{"formula": "CuInCl4", "sg": "C2/m", "xc": "r2SCAN+D3(BJ)", "mean distance from the Cl site to its 3 nearest neighbours [Å]": 2.539}
{"formula": "Be8HfTa3", "sg": "Fmmm, No. 69", "xc": "PET-MAD-S 1.6 (machine-learned potential)", "volume [Å³/atom]": 12}
{"formula": "Co2Ti3O8", "sg": "C2/m, No. 12", "xc": "r2SCAN meta-GGA", "density [g/cm³]": 4.622, "mean distance to the nearest neighbour [Å]": 1.937, "lattice constant a [Å]": 9.443, "lattice constant b [Å]": 5.898, "lattice constant c [Å]": 5.043, "β of the conventional cell [°]": 94.84}
{"formula": "Ag8Ga", "sg": "I4/mmm, No. 139", "xc": "GFN1-xTB (tight binding)", "lowest optical phonon at the zone centre (negative if imaginary) [cm⁻¹]": 66.36}